Simulation summary

| formula | symmetry | case | functional | remark | work function φ [eV] |
|---|---|---|---|---|---|
| orthorhombic Mo₄WNb₂ | Fmm2, orthorhombic | (100) surface, 7.9 Å thin film | HISS | - | 3.72 |
| ZnAg₂La | - | (112̄0)-oriented film, roughly 11 angstroms thick, using the ordered phase's crystallographic axes, outermost silver atoms replaced by lithium | BEEF-vdW | - | 3.32 |
| Al12Si | Im-3 | (001) surface, 11.4 Å film | DFT-HSE06 | - | 4.06 |
| NbTa₂P | - | (010)-oriented film, roughly 14 angstroms thick, using the ordered phase's crystallographic axes, outermost niobium atoms replaced by molybdenum | DFT-HSE06 | - | 4.71 |
| Au₃Mn | - | (0001)-oriented film, ca. 9 Å thick, outermost gold exchanged for platinum | DFT-HSE06 | - | 5.05 |
| MoP | - | (110)-oriented film, thickness t ≈ 8 Å | DFT (LDA) | - | 4.73 |
| tetragonal Rh₈V | I4/mmm, tetragonal | (110) surface, 11.3 Å thin film | r²SCAN+SOC | - | 4.83 |
| Zn₅Pd₆Y | - | (010)-oriented film, thickness ≈ 12 Å, indexed as {110} in the underlying tetragonal cell, Pt substituted for the outermost Pd | DFT-HSE06 | - | 4.64 |
| CaPtGa | P-6m2 | (11-20) surface, 10.7 Å film | DFT-HSE06 | - | 3.59 |
| monoclinic Ga₂Zn₃Ag₂ | C2/m, monoclinic | (001) surface, 6.5 Å thin film | AM05 | - | 4.47 |
| Pu | Fddd | (010) surface, 9.7 Å film | DFT-HSE06 | - | 3.09 |
| monoclinic Pt₂SrAs₂ | P2₁/c, monoclinic | (001) surface, 13.3 Å thin film | DFT-PBEsol | - | 3.99 |
| monoclinic Sn₆S₂SeTe₃ | C2/m, monoclinic | (010) surface, 6.4 Å thin film | DFT-PBEsol | doubtful | 4.17 |
| orthorhombic Ga₂InP₂Sb | Imm2, orthorhombic | (010) surface, 6.2 Å thin film | mTASK | doubtful | 4.39 |
| rhombohedral Ga₄Ni₃Sr₃ | R3m, rhombohedral | (112̄0) surface, 10.3 Å thin film | DFT-PBEsol | - | 3.07 |
| Ni₃Co₂As₂ | - | (010)-oriented film, roughly 11 angstroms thick, using the ordered phase's crystallographic axes, outermost cobalt atoms replaced by manganese | N12 | - | 3.40 |
| tetragonal TaTiSb | I4/mmm, tetragonal | (001) surface, 7.1 Å thin film | DFT-r2SCAN | - | 3.51 |
| monoclinic Zr₆B₂CS₃ | C2/m, monoclinic | (100) surface, 22.5 Å thin film | r²SCAN+SOC | - | 3.56 |
| TiNiSb | F-43m | (110) surface, 12.5 Å film | BLYP | - | 4.00 |
| rhombohedral ZnRh₄Sc₃ | R3̄m, rhombohedral | (101̄0) surface, 6.4 Å thin film | AM05 | - | 3.37 |
| trigonal PtPdGe | P3m1, trigonal | (112̄0) surface, 6.1 Å thin film | DFT-PBEsol | - | 4.87 |
| monoclinic Zn₃Ag₂Au₆ | C2/m, monoclinic | (100) surface, 4.6 Å thin film | DFT-r2SCAN | - | 4.68 |
| CaPdCd | Pnma | (010) surface, 8.6 Å film | HSEsol | - | 3.48 |
| tetragonal Al₂InZn₂ | I4/mmm, tetragonal | (100) surface, 4.0 Å thin film | DFT (LDA) | doubtful | 4.24 |
| rhombohedral MoTa₆ | R3̄, rhombohedral | (101̄0) surface, 10.5 Å thin film | mBEEF | - | 4.33 |
| trigonal BiCuAuIn | P3m1, trigonal | (112̄0) surface, 8.7 Å thin film | MS-PBEl | - | 4.29 |
| tetragonal Pd₃Hf₅ | P4/mmm, tetragonal | (110) surface, 6.9 Å thin film | DFT-PBEsol | - | 3.89 |
| monoclinic Ni₅Pd₂Pt₂ | C2/m, monoclinic | (100) surface, 10.4 Å thin film | HISS | - | 4.46 |
| As3Se4 | R-3m | sheet, 1 layer | r²SCAN+D3(BJ) | - | 4.51 |
| tetragonal InAg₂BaSe₄ | I4̄2m, tetragonal | (100) surface, 10.8 Å thin film | r²SCAN+D3(BJ)-ATM+SOC | - | 5.79 |
| tetragonal InPtMg₂Sr | I4mm, tetragonal | (100) surface, 6.6 Å thin film | SOGGA | - | 3.36 |
| tetragonal Ga₁₀PdSr₂ | I4/mmm, tetragonal | (101) surface, 12.9 Å thin film | DFT-HSE06 | - | 3.96 |